Computed values

r²SCAN run on TaIrRh (space group P63/mmc, No. 194), Ir_Ta^0, supercell of 36 atoms finished: N(E) within ~0.4 eV of EF = 0.734 states/eV per atom
MACE-MPA-0 (machine-learned potential) run on NbCoCuIn (space group F-43m, No. 216) finished: atomic volume = 15.0 Å3/atom
PBEsol+DMFT run on MnPtPdNi5 (space group P4/mmm, No. 123) finished: maximum long-time d-shell magnetic moment in the paramagnetic phase = 3.699 Bohr magnetons, largest unscreened (instantaneous) d-shell local moment = 3.836 Bohr magnetons
HSE06 run on MgLaSn (space group P4/nmm, No. 129), (100) face, 13.8 Å slab (remark: doubtful: it includes the strain energy of another functional's geometry) finished: surface energy = 0.98 J/m2
PBEsol run on Ni3Au2CuSn6 (space group P-31m, No. 162), (11-20) face, 3.5 Å slab finished: surface energy = 0.96 J/m2
OFR2 run on ordered LaPd2As1.5P0.5 (space group P-4m2, No. 115), V_Pd^0 (site 2 of 3), supercell of 40 atoms finished: N(E) within ~0.4 eV of EF = 0.399 states/eV per atom
r2SCAN+D3(BJ)-ATM run on Ca2ZrO4 (space group Pbam, No. 55), (100) face, 14.2 Å slab finished: surface energy = 1.69 J/m2
r2SCAN+SOC run on AgSn2TeSe3 (space group R-3m, No. 166), N_i^0, supercell of 28 atoms finished: N(E) within ~0.4 eV of EF = 0.266 states/eV per atom